Calculated properties

Q: What does LAK on r2SCAN geometries give for an O atom (bonded to 2 In and 1 Ga; 2.79 Å from the defect) at interstitial H (charge -1; as H on metal; nearest metals In at 1.8 Å, Ga at 3.0 Å, Ga at 3.0 Å, In at 3.0 Å and Zn at 3.1 Å) in underdense amorphous InGaZnO₄ of density 4.75 g/cm³ (remark: such values missed their lab check; a learned potential made the glass; usually not the lowest form at this charge)?
A: The ¹⁷O quadrupole coupling constant (C_Q) is -2.99 MHz.